| Compound | Space group | System | Method | Surface energy relative to the bulk and H2 molecules [J/m²] |
|---|---|---|---|---|
| zinc-blende SiGe | F-43m | (110) surface, 9.9 Å film, hydrogen-capped | MACE-MPA-0 (machine-learned potential) | 0.153 |
| α-germanium | - | (001) surface, film thickness: 14.4 Å, termination: H | DFT (PBE) | 0.572 |
| 3C-SiC | F-43m | (110) surface, 6.2 Å film, hydrogen-capped | PET-MAD-S 1.6 (machine-learned potential) | 0.074 |
| SnSi2Ge3 | Imm2, no. 44 | (010) surface, film thickness: 6.1 Å, termination: H | DFT (PBEsol) | 0.265 |
| lonsdaleite (carbon) | P6_3/mmc, no. 194 | (10-11) surface, film thickness: 4.8 Å, termination: H | PET-OMAD-S (machine-learned potential) | -0.985 |
| ordered Sn0.25Si0.25Ge0.5 | R3m, no. 160 | (11-20) surface, film thickness: 8.4 Å, termination: H | DFT (PBE) | 0.235 |
| diamond cubic silicon | Fd-3m, no. 227 | (001) surface, film thickness: 5.4 Å, termination: H | PET-MAD-S 1.6 (machine-learned potential) | 0.606 |